* underdense amorphous InGaZnO₄ of density 5.24 g/cm³, Ga atom (bonded to 4 O; 3.65 Å from the defect) at interstitial H (charge -1; as H on metal; nearest metals Zn at 1.6 Å, Zn at 1.7 Å, Ga at 3.0 Å, In at 3.1 Å and Zn at 3.1 Å): r2SCAN (remark: such values missed their lab check; a learned potential made the glass; usually not the lowest form at this charge; includes a lasting rearrangement of the glass; the sign means little, as η is near 1) quadrupole coupling C_Q of ⁷¹Ga -13.0 MHz, field-gradient asymmetry η 0.92